Calculated properties

* thermally activated (plasma-free) ALD of NiSi2 on NiSi2(111) with Si termination, exposures in the order Ni(CH2CHCH2)2, Si2Cl6, H2, doses: 10 Pa for 2 s then 100 Pa for 10 s then 100 Pa for 10 s, with 5 s purges: a mean-field microkinetic model on rev-vdW-DF2 (worse than guessing on published processes) (remark: this model missed its lab check; growth from the precursor alone may be false; the model has no sink for the precursor's carbon, so any that stays limits growth; saturation is unsure, as dense layers rebuild the surface; no growth of NiSi2, with solid C favoured; that may be false, as this functional puts deposition too far uphill; not yet steady) net Ni gain per ALD cycle at a substrate temperature of 100 °C 0.043 atoms/nm², net Si gain per ALD cycle at a substrate temperature of 100 °C 0.022 atoms/nm², net Ni gain per ALD cycle at a substrate temperature of 200 °C 0.032 atoms/nm², net Si gain per ALD cycle at a substrate temperature of 200 °C 0.00 atoms/nm²
* thermal ALD of NiSi on Ni/Si-terminated NiSi(111) from NiCp(NO), then SiH3CH3, doses: 10 Pa for 2 s then 100 Pa for 10 s, with 5 s purges: a mean-field microkinetic model on rev-vdW-DF2 (worse than guessing on published processes) (remark: this model missed its lab check; the model has no sink for the precursor's carbon, so any that stays limits growth; saturation is unsure, as dense layers rebuild the surface; no growth of NiSi, with solid C favoured; that may be false, as this functional puts deposition too far uphill) net Ni gain per ALD cycle at a substrate temperature of 200 °C 0.00 atoms/nm², net Si gain per ALD cycle at a substrate temperature of 200 °C 0.00 atoms/nm²
* thermal ALD of Ni2Si on the Ni-terminated (100) face of δ-Ni2Si (b axis shortest, c axis longest) with NiCl2 in the first half-cycle and SiH3N(CH3)2 in the second, doses: 10 Pa for 2 s then 100 Pa for 10 s, with 5 s purges: a mean-field microkinetic model on RPBE//rev-vdW-DF2 (worse than guessing on published processes) (remark: this model missed its lab check; growth from the precursor alone may be false; some by-products' volatility is assumed; saturation is unsure, as dense layers rebuild the surface; self-limited growth, off the film's composition; the amount may depend on the film's assumed reach) net Ni gain per ALD cycle at a substrate temperature of 100 °C 16 atoms/nm², net Si gain per ALD cycle at a substrate temperature of 100 °C 18 atoms/nm², net Ni gain per ALD cycle at a substrate temperature of 200 °C 20 atoms/nm², net Si gain per ALD cycle at a substrate temperature of 200 °C 25 atoms/nm², net Ni gain per ALD cycle at a substrate temperature of 300 °C 24 atoms/nm², net Si gain per ALD cycle at a substrate temperature of 300 °C 29 atoms/nm²